Computed values

## Zr₃Co₂Rh (space group P4/mmm)
r²SCAN results
d ln M/d ln V: 1.43
B: 148 GPa

## PrNi2In (space group Pmma)
r²SCAN results
occupation n_5d per Pr atom: 2.4
occupied Pr 5d band center relative to the Fermi level: -2.40 eV
occupation n_3d per Ni atom: 8.9
occupied Ni 3d band center relative to the Fermi level: -1.77 eV
occupation n_5s per In atom: 1.2
occupied In 5s band center relative to the Fermi level: -5.97 eV

## CaNiPtGe₂ (space group I4̄m2)
r²SCAN results
plasma frequency ω_p: 4.97 eV
root-mean-square Fermi velocity: 5.39 ×10⁵ m/s
resistivity–mean free path product (ρλ): 11.2 ×10⁻¹⁶ Ω m²
lowest Drude plasma frequency: 4.93 eV
plasma frequency along the direction where it is highest: 5.05 eV
ρ_0λ along the best axis: 10.4 ×10⁻¹⁶ Ω m²

## La₄Pt₃ (space group R3̄c)
r²SCAN results
V/N: 27.9 A^3/atom

## Sc₂AuZn (space group P4/mmm)
r²SCAN results
magnitude of e²qQ/h at the Zn site: 6.62 MHz
maximum zinc nuclear quadrupole resonance (NQR) frequency: 1.99 MHz

## VMnPtGa (space group F-43m)
r²SCAN results
plasma frequency ω_p: 4.63 eV
root-mean-square Fermi velocity: 5.98 ×10⁵ m/s
resistivity–mean free path product (ρλ): 14.3 ×10⁻¹⁶ Ω m²
current spin polarization: 75 %

## Sr₈AuP₅ (space group I4̄)
r2SCAN+rVV10 results
in-plane (ab) hole effective mass: 1.4 m_0
c-axis hole effective mass: 2.4 m_0

## Er4Rh7Ge6 (space group Im-3m)
r²SCAN results
K_0: 152 GPa

## Sc₂MgZrRh₄ (space group R3̄m)
r²SCAN results
enthalpy of formation: -0.95 eV atom⁻¹

## SrAg₂SeS (space group I4cm)
r2SCAN + SOC results
magnitude of the valence-band spin splitting: 0.00 meV
coefficient α of the SOC-induced valence-band spin splitting: 0.12 eV Å
CB spin splitting: 0.00 meV
spin-splitting coefficient α for conduction electrons: 0.14 eV Å

## La₂O₂(CO₃) (space group Ama2)
r²SCAN results
electron effective mass along [010]: 1.1 m_0
electron mass parallel to the c-axis: 1.2 m_0
electron effective mass along the a axis: 3.9 m_0

## Ti6CrFe5 (space group Immm)
r²SCAN results
worst-axis resistivity scaling figure of merit ρ_0 × λ: 14.7 ×10⁻¹⁶ Ω m²
current spin polarization: 29 %

## RaSrAs₆ (space group Cm)
r2SCAN+rVV10 results
lightness in the CIE L*a*b* color space: 69
CIE a*: -2
CIE b*: 0.00
C*_ab: 2

## Cs₅Se₃ (space group I4/m)
r2SCAN+rVV10 results
energy above the convex hull: 2 meV/atom
atomisation energy per atom: 2.78 eV atom⁻¹
density: 4.61 g/cm3

## TlLa₃S₆ (space group Cmc2₁)
r2SCAN+rVV10 results
enthalpy of formation: -1.95 eV atom⁻¹

## Ti₃SnCN (space group P3̄m1)
r²SCAN results
K_0: 174 GPa

## Sc4AsSe2 (space group Cmcm)
r²SCAN results
electric field gradient (EFG) V_zz at arsenic nuclei: 10.5 ×10²¹ V/m²
η_Q(As): 0.43
magnitude of e²qQ/h at the As site: 78.6 MHz
maximum arsenic nuclear quadrupole resonance (NQR) frequency: 40.5 MHz
electric field gradient (EFG) V_zz at selenium nuclei: -2.33 ×10²¹ V/m²
η_Q(Se): 0.53

## SrCaSn₆ (space group P4/mmm)
r²SCAN results
imaginary part of the interband dielectric function at 0.5 eV: 189
imaginary part of the interband dielectric function at 0.75 eV: 129
imaginary part of the interband dielectric function at 1 eV: 86
imaginary part of the interband dielectric function at 1.25 eV: 47
imaginary part of the interband dielectric function at 1.5 eV: 38
imaginary part of the interband dielectric function at 2 eV: 18

## AcRh₂Sn (space group R3̄m)
r²SCAN results
occupation n_5s per Sn atom: 1.2
occupied Sn 5s band center relative to the Fermi level: -8.25 eV
occupation n_5p per Sn atom: 2.6
occupied Sn 5p band center relative to the Fermi level: -3.28 eV

## SrHgAl (space group Imm2)
r²SCAN results
lightness in the CIE L*a*b* color space: 80
CIE a*: -1
CIE b*: 6
C*_ab: 6

## MgAg₂Au (space group I4̄m2)
r²SCAN results
nearest-neighbour Ag–Ag distance: 2.89 Å
nearest-neighbour bond length d(Mg–Ag): 2.89 Å
nearest-neighbour bond length d(Mg–Au): 2.89 Å

## C₉H₂₄CoNP₂S (space group P1̄)
r2SCAN+rVV10 results
V/N: 9.0 A^3/atom

## YAl (space group Cmcm)
r²SCAN results
reflectance at a wavelength of 450 nm: 50 %
reflectance at a wavelength of 550 nm: 54 %
reflectance at a wavelength of 633 nm: 57 %
reflectance at a wavelength of 650 nm: 58 %

## YPdZnGe₂ (space group I4̄m2)
r²SCAN results
V/N: 18.0 A^3/atom